First-principles data

Task: estimate the DFT (r2SCAN) result for Ca₂FeNi₁₆ (R3m, no. 160).
Answer: net magnetization 0.7 Bohr magnetons per atom

Q: What does DFT (r2SCAN) give for Li₂Mg₂Cu (R-3m, no. 166)?
A: The net magnetization is 0.0 Bohr magnetons per atom.

Q: What does DFT (r2SCAN) give for Ba5Ru2O9(O2) (C2/c)?
A: The net magnetization is 0.0 Bohr magnetons per atom.

Task: estimate the HSE06+D3 result for Ag₂MgGeTe₄ (I-42m, no. 121).
Answer: net magnetization 0.0 Bohr magnetons per atom

Q: What does DFT (r2SCAN) give for SrCoRuO₅ (P2₁/c, no. 14)?
A: The net magnetization is 0.0 Bohr magnetons per atom.

Q: What does r2SCAN+U give for BaSr₃Ca₄Co₄(PO₄)₈ (P1, no. 1)?
A: The net magnetization is 0.0 Bohr magnetons per atom.

Task: estimate the r2SCAN+rVV10 result for La₄S₂Cl₃ (P-3m1, no. 164).
Answer: net magnetization 0.0 Bohr magnetons per atom

Task: estimate the hybrid DFT (HSE06) result for In₁₈Mo₂SeO₃₆ (P-3, no. 147).
Answer: net magnetization 0.0 Bohr magnetons per atom

Task: estimate the DFT (r2SCAN) result for GdB₂O₄(OH) (P2₁/c, no. 14).
Answer: net magnetization 0.0 Bohr magnetons per atom

Task: estimate the r2SCAN+rVV10 result for CaIrSn (Pnma, no. 62).
Answer: net magnetization 0.0 Bohr magnetons per atom

Q: What does DFT (r2SCAN) give for Pd₄PbSb₃ (P-6m2, no. 187)?
A: The net magnetization is 0.0 Bohr magnetons per atom.

Q: What does r2SCAN+rVV10 give for AuIn₃₂As₇P₂₄ (Cmm2, no. 35)?
A: The net magnetization is 0.0 Bohr magnetons per atom.

Task: estimate the DFT (r2SCAN) result for La₃₆W₅SbO₇₂ (P-1, no. 2) (remark: the magnetic order is undecided).
Answer: net magnetization 0.0 Bohr magnetons per atom

Q: What does DFT (r2SCAN) give for Er₃InS₆ (Pnnm, no. 58) (remark: 4f moments left out)?
A: The net magnetization is 0.0 Bohr magnetons per atom.

Q: What does r2SCAN+rVV10 give for Sc₄Au₃Al (R-3m, no. 166)?
A: The net magnetization is 0.0 Bohr magnetons per atom.

Q: What does DFT (r2SCAN) give for Li₃BiBr₆ (C2, no. 5)?
A: The net magnetization is 0.0 Bohr magnetons per atom.